With r²SCAN, we obtain for Mg2Co3 (C2/m) a ρλ figure of merit along the worst transport axis of 18.1 ×10⁻¹⁶ Ω m² and a transport spin polarization of 74 %.
Calculations on Co3Sc2Zn (R-3m) with r²SCAN yield a ρλ figure of merit along the worst transport axis of 14.4 ×10⁻¹⁶ Ω m² and a transport spin polarization of 49 %.
With r²SCAN, we obtain for Al10Rh2Y (Cmcm) a ρλ figure of merit along the worst transport axis of 40.6 ×10⁻¹⁶ Ω m².
Calculations on CuGaIrMg3Y3 (P-6) with r²SCAN yield a ρλ figure of merit along the worst transport axis of 28.3 ×10⁻¹⁶ Ω m².
Calculations on CaPt3Si (I4mm) with r²SCAN yield a ρλ figure of merit along the worst transport axis of 35.9 ×10⁻¹⁶ Ω m².
With r²SCAN, we obtain for HfNb5 (Cmmm) a ρλ figure of merit along the worst transport axis of 8.45 ×10⁻¹⁶ Ω m².
With r²SCAN, we obtain for NiAs-type rhodium monotelluride a ρλ figure of merit along the worst transport axis of 12.5 ×10⁻¹⁶ Ω m².
Calculations on InMg5Rh4 (P4/mmm) with r²SCAN yield a ρλ figure of merit along the worst transport axis of 18.5 ×10⁻¹⁶ Ω m².
With r²SCAN, we obtain for Ti2PdZn8 (C2/m) a ρλ figure of merit along the worst transport axis of 35.1 ×10⁻¹⁶ Ω m².
With r²SCAN+rVV10, we obtain for LiTi3Se6 (P-3m1) a ρλ figure of merit along the worst transport axis of 708 ×10⁻¹⁶ Ω m² and a transport spin polarization of 66 %.
With r²SCAN, we obtain for Ga3NiSc6 (P2_1/m) a ρλ figure of merit along the worst transport axis of 48.3 ×10⁻¹⁶ Ω m².
Calculations on Ruddlesden–Popper LaMn2O7Sr2 with r²SCAN+U yield a ρλ figure of merit along the worst transport axis of 475 ×10⁻¹⁶ Ω m² and a transport spin polarization of 100 %.
With r²SCAN, we obtain for AuY2Zn16 (R3m) a ρλ figure of merit along the worst transport axis of 24.7 ×10⁻¹⁶ Ω m².
With r²SCAN, we obtain for Ca3Mg4 (I4/mmm) a ρλ figure of merit along the worst transport axis of 16.0 ×10⁻¹⁶ Ω m².
With r²SCAN, we obtain for Mg2Pt5Zr (I4/mmm) a ρλ figure of merit along the worst transport axis of 18.6 ×10⁻¹⁶ Ω m².
With r²SCAN, we obtain for Ag5AuY6 (Cmmm) a ρλ figure of merit along the worst transport axis of 15.8 ×10⁻¹⁶ Ω m².
With r²SCAN, we obtain for CuHfS5Sr2 (Cmc2_1) a ρλ figure of merit along the worst transport axis of 854 ×10⁻¹⁶ Ω m².
Calculations on MgZrPd2Al2 (P-3m1) with r²SCAN yield a ρλ figure of merit along the worst transport axis of 12.2 ×10⁻¹⁶ Ω m².
Calculations on Co3InSn2 (P6/mmm) with r²SCAN yield a ρλ figure of merit along the worst transport axis of 35.3 ×10⁻¹⁶ Ω m².
Calculations on LaMgMnSi2 (I-4m2) with r²SCAN yield a ρλ figure of merit along the worst transport axis of 34.1 ×10⁻¹⁶ Ω m² and a transport spin polarization of 5 %.
Calculations on LaRhAl2 (Cmcm) with r²SCAN yield a ρλ figure of merit along the worst transport axis of 18.4 ×10⁻¹⁶ Ω m².
Calculations on AlNi2Si (P2_1) with r²SCAN yield a ρλ figure of merit along the worst transport axis of 16.6 ×10⁻¹⁶ Ω m².
With r²SCAN, we obtain for Fe2ScZr6 (C2/m) a ρλ figure of merit along the worst transport axis of 43.0 ×10⁻¹⁶ Ω m².
With r²SCAN, we obtain for Ir2W (Pnma) a ρλ figure of merit along the worst transport axis of 37.4 ×10⁻¹⁶ Ω m².
Calculations on Ti2Rh2Sn (P4/mbm) with r²SCAN yield a ρλ figure of merit along the worst transport axis of 38.6 ×10⁻¹⁶ Ω m².
With r²SCAN, we obtain for PSb2Sc6 (P-62m) a ρλ figure of merit along the worst transport axis of 56.1 ×10⁻¹⁶ Ω m² and a transport spin polarization of 42 %.
Calculations on LaCo4 (I4/mmm) with r²SCAN yield a ρλ figure of merit along the worst transport axis of 29.7 ×10⁻¹⁶ Ω m² and a transport spin polarization of 61 %.
Calculations on CaCo4P4Zr (P4/mmm) with r²SCAN yield a ρλ figure of merit along the worst transport axis of 22.0 ×10⁻¹⁶ Ω m² and a transport spin polarization of 38 %.
With r²SCAN, we obtain for PtCu6Zn2 (C2/m) a ρλ figure of merit along the worst transport axis of 13.7 ×10⁻¹⁶ Ω m².
With r²SCAN, we obtain for Ca2ScSe3 (Fddd) a ρλ figure of merit along the worst transport axis of 28.7 ×10⁻¹⁶ Ω m².
Calculations on AlHfScZn (P4mm) with r²SCAN yield a ρλ figure of merit along the worst transport axis of 43.5 ×10⁻¹⁶ Ω m² and a transport spin polarization of -11 %.
With r²SCAN+rVV10, we obtain for Cd2Cl12Tl5 (C2/m) a ρλ figure of merit along the worst transport axis of 554 ×10⁻¹⁶ Ω m² and a transport spin polarization of -92 %.